| compound | system | method | remark | result |
|---|---|---|---|---|
| amorphous 1:3:2 indium-gallium-zinc oxide | Ga atom (with a share of the trapped electrons; neighbours O at 1.88, 1.91 and 1.91 Å; nearest metal In at 2.60 Å; 4.47 Å from the defect) at interstitial H (charge -1; as a hydroxyl; nearest metals Zn at 2.4 Å, In at 2.7 Å, Ga at 2.7 Å, Zn at 2.7 Å and In at 2.8 Å) | LAK on r²SCAN geometries | such values missed their lab check; a learned potential made the glass; metals trap two of the electrons, and in HSE06 such forms are almost never as stable as charge +1; includes a lasting rearrangement of the glass | C_Q (e²qQ/h) of ⁷¹Ga -14.2 MHz; electric field gradient asymmetry parameter 0.53 |
| a-InGaZnO₄ (cooling rate 3 K/ps) | Ga atom (bonded to 5 O at 1.87 to 2.09 Å), defect-free, quenched sample 3 | DFT-r2SCAN | such values missed their lab check; a learned potential made the glass | C_Q (e²qQ/h) of ⁷¹Ga -7.5 MHz; electric field gradient asymmetry parameter 0.75 |
| a-In-Ga-O (cation ratio In:Ga = 1:5) | Ga atom (bonded to 4 O at 1.81 to 1.86 Å), defect-free, quenched sample 1 | DFT-r2SCAN | such values missed their lab check; a learned potential made the glass | C_Q (e²qQ/h) of ⁷¹Ga -19.3 MHz; electric field gradient asymmetry parameter 0.17 |
| a-In-Ga-O (cation ratio In:Ga = 1:2) | Ga atom (bonded to 4 O at 1.85 to 1.88 Å), defect-free, quenched sample 2 | LAK on r²SCAN geometries | such values missed their lab check; a learned potential made the glass | C_Q (e²qQ/h) of ⁷¹Ga 9.6 MHz |
| amorphous 5:1:3 indium-gallium-zinc oxide | Ga atom (bonded to 4 O at 1.81 to 1.85 Å), defect-free, quenched sample 1 | LAK on r²SCAN geometries | such values missed their lab check; a learned potential made the glass | C_Q (e²qQ/h) of ⁷¹Ga -12.9 MHz |
| amorphous 10:1:1 indium-gallium-zinc oxide | Ga atom (bonded to 5 O; 3.98 Å from the defect) at an O vacancy (charge 0; the missing O was bonded to 3 In; nearest metals In at 1.3 Å, In at 1.9 Å, In at 2.5 Å, In at 3.6 Å and In at 3.6 Å) | DFT-r2SCAN | such values missed their lab check; a learned potential made the glass; includes a lasting rearrangement of the glass; the sign means little, as η is near 1 | C_Q (e²qQ/h) of ⁷¹Ga -12.8 MHz; electric field gradient asymmetry parameter 0.90 |
| amorphous Ga₂O₃ | Ga atom (bonded to 4 O and 1 H; to 4 O without the defect; 1.66 Å from the defect) at an O vacancy holding one H (charge -1; as H on metal; the missing O was bonded to 3 Ga; nearest metals Ga at 1.7 Å, Ga at 1.8 Å, Ga at 2.5 Å, Ga at 3.0 Å and Ga at 3.7 Å) | HSE06 on r²SCAN geometries | such values missed their lab check; a learned potential made the glass; metals trap two of the electrons, and in HSE06 such forms are almost never as stable as charge +1 | C_Q (e²qQ/h) of ⁷¹Ga 22.4 MHz |
| amorphous 1:4:1 indium-gallium-zinc oxide | Ga atom (bonded to 4 O at 1.86 to 1.90 Å) (the higher in coupling of 2 such), defect-free, quenched sample 1 | LAK on r²SCAN geometries | such values missed their lab check; a learned potential made the glass | C_Q (e²qQ/h) of ⁷¹Ga 21.7 MHz |
| a-Ga-Zn-O (cation ratio Ga:Zn = 2:1) | Ga atom (bonded to 5 O; to 4 O without the defect; 2.52 Å from the defect) at interstitial H (charge -1; as a hydroxyl; nearest metals Ga at 2.5 Å, Ga at 2.5 Å, Zn at 2.6 Å, Zn at 2.7 Å and Ga at 3.1 Å) | HSE06 on r²SCAN geometries | such values missed their lab check; a learned potential made the glass; metals trap two of the electrons, and in HSE06 such forms are almost never as stable as charge +1; includes a lasting rearrangement of the glass | C_Q (e²qQ/h) of ⁷¹Ga 24.6 MHz |
| amorphous 4:2:3 indium-gallium-zinc oxide | Ga atom (neighbours O at 1.79, 1.81, 1.87 and 1.88 Å; nearest metal Ga at 2.94 Å; 2.78 Å from the defect) at interstitial H (charge +1; as a hydroxyl; nearest metals Zn at 2.5 Å, Zn at 2.5 Å, In at 2.5 Å, Ga at 2.8 Å and Ga at 2.8 Å) | HSE06 on r²SCAN geometries | such values missed their lab check; a learned potential made the glass | C_Q (e²qQ/h) of ⁷¹Ga -22.5 MHz; electric field gradient asymmetry parameter 0.83 |
| amorphous 2:1:2 indium-gallium-zinc oxide | Ga atom (bonded to 4 O; to 5 O without the defect; 2.08 Å from the defect) at an O vacancy (charge +2; the missing O was bonded to 2 In, 1 Ga and 1 Zn; nearest metals Ga at 2.1 Å, Zn at 2.4 Å, In at 2.4 Å, In at 2.6 Å and Ga at 3.2 Å) | DFT-r2SCAN | such values missed their lab check; a learned potential made the glass; the sign means little, as η is near 1 | C_Q (e²qQ/h) of ⁷¹Ga -21.4 MHz; electric field gradient asymmetry parameter 0.90 |
| amorphous 2:2:1 indium-gallium-zinc oxide | Ga atom (bonded to 5 O at 1.86 to 2.19 Å), defect-free, quenched sample 2 | r²SCAN with semicore states | such values missed their lab check; a learned potential made the glass; the sign means little, as η is near 1 | C_Q (e²qQ/h) of ⁷¹Ga 16.6 MHz |
| amorphous 1:1:2 indium-gallium-zinc oxide | Ga atom (bonded to 4 O; 3.03 Å from the defect) at an O vacancy (charge +2; the missing O was bonded to 2 In and 2 Zn; nearest metals Zn at 1.7 Å, In at 2.6 Å, Ga at 3.0 Å, Zn at 3.1 Å and Zn at 3.2 Å) | DFT-r2SCAN | such values missed their lab check; a learned potential made the glass; includes a lasting rearrangement of the glass | C_Q (e²qQ/h) of ⁷¹Ga 12.6 MHz; electric field gradient asymmetry parameter 0.66 |
| a-In-Ga-O (cation ratio In:Ga = 1:1) | Ga atom (bonded to 4 O at 1.82 to 1.84 Å), defect-free, quenched sample 4 | DFT-r2SCAN | such values missed their lab check; a learned potential made the glass; the sign means little, as η is near 1 | C_Q (e²qQ/h) of ⁷¹Ga 5.3 MHz; electric field gradient asymmetry parameter 1 |
| amorphous In-Ga-Zn oxide (In:Ga:Zn = 2:3:1) | Ga atom (bonded to 4 O; 3.52 Å from the defect) at an O vacancy (charge +2; the missing O was bonded to 1 In and 2 Ga; nearest metals Ga at 2.2 Å, In at 2.3 Å, Ga at 2.4 Å, Ga at 3.4 Å and Zn at 3.5 Å) | HSE06 on r²SCAN geometries | such values missed their lab check; a learned potential made the glass | C_Q (e²qQ/h) of ⁷¹Ga 9.6 MHz |
| a-In-Ga-O (cation ratio In:Ga = 3:1) | Ga atom (bonded to 5 O at 1.82 to 2.06 Å), defect-free, quenched sample 2 | LAK on r²SCAN geometries | such values missed their lab check; a learned potential made the glass | C_Q (e²qQ/h) of ⁷¹Ga -17.6 MHz |
| amorphous Ga-Zn oxide (Ga:Zn = 1:2) | Ga atom (bonded to 4 O at 1.78 to 1.88 Å), defect-free, quenched sample 2 | HSE06 on r²SCAN geometries | such values missed their lab check; a learned potential made the glass | C_Q (e²qQ/h) of ⁷¹Ga 27.5 MHz |
| amorphous 1:2:1 indium-gallium-zinc oxide | Ga atom (bonded to 4 O at 1.82 to 1.94 Å), defect-free, quenched sample 4 | DFT-r2SCAN | such values missed their lab check; a learned potential made the glass | C_Q (e²qQ/h) of ⁷¹Ga 17.7 MHz; electric field gradient asymmetry parameter 0.37 |
| amorphous 3:1:2 indium-gallium-zinc oxide | Ga atom (bonded to 4 O; 3.33 Å from the defect) at an O vacancy (charge +2; the missing O was bonded to 4 In; nearest metals In at 2.0 Å, In at 2.3 Å, In at 2.4 Å, In at 2.4 Å and Ga at 3.3 Å) | HSE06 on r²SCAN geometries | such values missed their lab check; a learned potential made the glass; includes a lasting rearrangement of the glass | C_Q (e²qQ/h) of ⁷¹Ga 15.6 MHz |